We ran r2SCAN+D4 on TiO(SO4) (Cmc2_1, #36) (window: 700 950) and found that its strongest Raman line between 700 and 950 cm⁻¹ is 869 cm⁻¹, its scattering efficiency of the strongest Raman line between 700 and 950 cm⁻¹ is 10.3 10⁻⁹ per cm and steradian, its scattering efficiency of all the Raman lines between 700 and 950 cm⁻¹, longitudinal ones aside is 10.3 10⁻⁹ per cm and steradian, its share of the strongest Raman line between 700 and 950 cm⁻¹ in the area of all above 50 cm⁻¹, longitudinal ones aside is 0.0 % and its highest vibration at Γ, without the longitudinal shift is 1215 cm⁻¹.